Simulation summary

At the DFT-r2SCAN level, (100) cleavage of cubic V (vanadium) (Im-3m, no. 229) (cut across the 1.49 Å interlayer gap) (remark: r2SCAN probably overstates the clean faces' magnetism) shows a rigid-body separation energy E$_{sep}$ at a crack opening of 1.05 Å of 2.313 J m⁻², a rigid-body separation energy E$_{sep}$ at a crack opening of 1.4 Å of 3.145 J m⁻², a rigid-body separation energy E$_{sep}$ at a crack opening of 1.9 Å of 4.017 J m⁻², a rigid-body separation energy E$_{sep}$ at a crack opening of 2.6 Å of 4.693 J m⁻², a rigid-body separation energy E$_{sep}$ at a crack opening of 3.6 Å of 5.086 J m⁻² and an ideal work of separation (rigid, fully separated) of 5.243 J m⁻².
At the DFT-r2SCAN level, cleavage through a sheet of Sc on Ti sites in the (100) plane of TiN (Fm-3m) (2.79 Sc per nm² or 1 per 4 primitive cells of the plane, neutral cell, cut between atomic planes 2.12 Å apart, with Ti and N outermost on both sides) shows a rigid-body separation energy E$_{sep}$ at a crack opening of 2.2 Å of 3.177 J m⁻² and an ideal work of separation (rigid, fully separated) of 3.459 J m⁻².
At the DFT-r2SCAN level, cleavage through a sheet of Se on Mo sites in the (100) plane of Mo (Im-3m) (2.52 Se per nm² or 1 per 4 primitive cells of the plane, neutral cell, cut between atomic planes 1.58 Å apart) (remark: r2SCAN probably overstates the clean faces' magnetism) shows a rigid-body separation energy E$_{sep}$ at a crack opening of 2.2 Å of 5.226 J m⁻² and an ideal work of separation (rigid, fully separated) of 6.210 J m⁻².
At the DFT-r2SCAN level, (001) cleavage through a layer of substitutional Ti on Mo sites in tetragonal MoSi$_{2}$ (molybdenum disilicide) (I4/mmm, no. 139) (C11b, Ti areal density 2.44 atoms/nm², i.e. 1 per 4 primitive cells of the cleavage plane, no net charge, cleavage between layers separated by 1.33 Å, symmetric Si termination) shows a rigid-body separation energy E$_{sep}$ at a crack opening of 0.25 Å of 0.385 J m⁻², a rigid-body separation energy E$_{sep}$ at a crack opening of 0.45 Å of 0.990 J m⁻², a rigid-body separation energy E$_{sep}$ at a crack opening of 0.57 Å of 1.392 J m⁻², a rigid-body separation energy E$_{sep}$ at a crack opening of 0.65 Å of 1.661 J m⁻², a rigid-body separation energy E$_{sep}$ at a crack opening of 0.9 Å of 2.465 J m⁻² and a rigid-body separation energy E$_{sep}$ at a crack opening of 1.4 Å of 3.685 J m⁻².